crystal  case  method  remark  quadrupole coupling C_Q of ¹⁷O [MHz]
amorphous In-Ga-O with In:Ga = 1:1  O atom (bonded to 3 In and 1 Ga; 2.80 Å from the defect) at an O vacancy holding one H (charge -1; as H on metal; the missing O was bonded to 3 In and 1 Ga; nearest metals Ga at 1.5 Å, In at 2.4 Å, In at 2.4 Å, In at 2.5 Å and Ga at 3.6 Å)  LAK on r²SCAN geometries  such values missed their lab check; a learned potential made the glass; it may ionize in a larger cell; metals trap two of the electrons, and in HSE06 such forms are almost never as stable as charge +1  -1.94